r²SCAN gives intermetallic Pd4CuAg (C2/m, monoclinic) (with the lattice vectors of Pd4CuIn) a density of states within about 0.2 eV of the Fermi level of 1.324 states/eV per atom.
r²SCAN predicts that Te2Se (P-3m1, trigonal) (remark: doubtful) has a density of states within about 0.2 eV of the Fermi level of 0.239 states/eV per atom.
GGA-PBEsol gives CsCrS2 (cesium chromium sulfide) (Immm, orthorhombic) (AFM stacking of FM (001) layers) a magnetic moment of 0.00 μB per atom.
vdW-DF-C09 gives B1 ZnTe (remark: doubtful: it includes the strain energy of another functional's geometry) an energy relative to the P63/mmc structure of -67.58 meV/atom.
B3PW91 predicts that Ga3AlN3P (R3m, rhombohedral) ((0001) in-plane biaxial strain of -0.5%) has a calculated smallest direct gap of 1.298 eV.
HSE predicts that Al5N3PAs (C2221, orthorhombic) has an energy relative to the Imm2 order of -0.537 meV/atom.
r²SCAN gives Sc3CoGa3Ge2 (scandium cobalt gallium germanide) (P-62m, hexagonal) a density of 6.073 g/cm³, a mean distance to the nearest neighbour of 2.571 Å, a lattice constant a of 6.630 Å, a lattice constant c of 3.937 Å and a mean distance from the Co site to its 9 nearest neighbours of 2.550 Å.
HSE06+D3(BJ) gives CuGaCl4 (copper gallium chloride) (P-1, triclinic) a calculated band gap of 3.58 eV.